Simulation summary

## YCBr (space group C2/m)
r2SCAN+rVV10 results
atomic volume: 21.4 Å^3/atom

## ScTiSi (space group P4/nmm)
r2SCAN meta-GGA results
net magnetization: 0.17 μ_B/atom

## Rb<sub>3</sub>TiCl<sub>2</sub>F<sub>4</sub> (space group P4/mmm)
r2SCAN+U results
crystal density: 3.34 g/cm3
ΔE vs. competing phases: 22 meV per atom

## Rh<sub>2</sub>IrPt (space group P-6m2)
r2SCAN meta-GGA results
atomic volume: 14.3 Å^3/atom

## titanium(IV) oxide (space group Cm)
r2SCAN meta-GGA results
crystal density: 3.91 g/cm3
ΔE vs. competing phases: 104 meV per atom
cohesion energy: 6.68 eV per atom
observed: TiO2 (phase not stated): density 4 g/cm³; TiO2 (rutile, P42/mnm): cohesive energy 6.6 eV per atom

## BaNi(CO3)2 (space group R-3c)
r2SCAN meta-GGA results
G-modulus: 29 GPa
elastic modulus (E): 78 GPa

## Hf<sub>2</sub>Ni<sub>3</sub>Si<sub>4</sub> (space group Cmce)
r2SCAN meta-GGA results
net magnetization: 0.00 μ_B/atom

## Pa<sub>2</sub>Re (space group R-3m)
optB86b-vdW results
crystal density: 17.12 g/cm3
ΔE vs. competing phases: 298 meV per atom
electronic density of states at the Fermi level N(E<sub>F</sub>): 1.40 per eV per atom

## Sr<sub>2</sub>Ac<sub>2</sub>Fe<sub>4</sub>O<sub>11</sub> (space group P4/mmm)
r2SCAN meta-GGA results
enthalpy of formation: -2.55 eV per atom

## Ba2LuTaO6 (space group Fm-3m)
r2SCAN meta-GGA results
enthalpy of formation: -3.49 eV per atom

## Rb3CdAsBr2 (space group R3m)
r2SCAN meta-GGA results
calculated minimum vertical gap between the valence and conduction bands: 0.36 eV

## Cu<sub>3</sub>AlS<sub>4</sub> (space group P-43m)
HSE06 hybrid DFT results
calculated bandgap: 0.00 eV

## LiGd<sub>4</sub>Zn (space group P4/mmm)
GGA-PBE results
site magnetic moment (max.): 7.32 μB
volume magnetization μ<sub>0M</sub>: 0.00 T
magnitude of the spin polarisation of the Fermi-level density of states: 0.0 %
E(lowest non-FM order) − E(FM): -4 meV per magnetic atom

## DyLuS<sub>3</sub> (space group R32)
GGA-PBEsol results
energy to promote an f electron to empty band states (Hubbard-I limit): 5.3 eV

## LiMgFeF6 (space group P-421m), element: Li
r2SCAN+U results
mean binding energy of the Li: 7.23 eV per atom
mean voltage for removing all the Li: 7.23 V
swelling with the Li, against the emptied crystal: -1.5 %
energy above rivals with all the Li removed: 129 meV per atom
mean voltage of taking out all its Li: 7.23 V

## Li3B13N14 (space group P1)
r2SCANh results
calculated bandgap: 4.10 eV

## TaNiB (space group Cmcm)
GGA-PBE results
crystal density: 12.38 g/cm3
ΔE vs. competing phases: 9 meV per atom
cohesion energy: 7.01 eV per atom
electronic density of states at the Fermi level N(E<sub>F</sub>): 0.37 per eV per atom

## YbAl<sub>2</sub>Ge<sub>2</sub> (space group P-3m1)
r2SCAN meta-GGA results
crystal density: 5.94 g/cm3
ΔE vs. competing phases: -97 meV per atom
cohesion energy: 3.89 eV per atom
electronic density of states at the Fermi level N(E<sub>F</sub>): 0.35 per eV per atom

## Rb2WTcO6 (space group Fm-3m)
r2SCAN+U results
crystal density: 7.25 g/cm3
ΔE vs. competing phases: 111 meV per atom

## Te<sub>4</sub>Se<sub>5</sub> (space group C2)
r2SCAN+rVV10 results
enthalpy of formation: -0.02 eV per atom

## Au<sub>2</sub>O(BO<sub>3</sub>) (space group C2/m)
HSE06 hybrid DFT results
calculated minimum vertical gap between the valence and conduction bands: 2.48 eV

## B20 manganese silicide (space group P2<sub>1</sub>3)
r2SCAN meta-GGA results
crystal density: 5.83 g/cm3
ΔE vs. competing phases: -19 meV per atom
cohesion energy: 4.28 eV per atom
electronic density of states at the Fermi level N(E<sub>F</sub>): 0.25 per eV per atom
observed: density 5.9 g/cm³ (cubic)

## Li<sub>2</sub>CdGe (space group F-43m)
r2SCAN meta-GGA results
calculated minimum vertical gap between the valence and conduction bands: 0.05 eV

## Mn<sub>3</sub>Se<sub>2</sub>S (space group Cmcm)
r2SCAN meta-GGA results
enthalpy of formation: -0.97 eV per atom